Simulation summary

CH$_3$O$_3$PSn (tin(II) methylphosphonate) (#14) by r2SCAN+rVV10 -> hole mass (at 5° from the normal to the ab plane) 1.6 m_e, hole mass (at 5° from a) 9.3 m_e, hole mass (along b) 14 m_e
WMo3B4 (Amm2) by DFT (r2SCAN) -> colour CIELAB (L*) 81, colour CIELAB (a*) 3, colour CIELAB (b*) 4, colour CIELAB (C*) 5
Ni1 S1 Se1 (#156) by r2SCAN+rVV10 -> energy of formation -0.34 eV per atom
C10H6Br2Cl2CuI2N2 (C2/c) by r2SCAN+rVV10 -> quadrupole coupling size (Cl) 24.6 MHz, highest NQR line (Cl) 12.6 MHz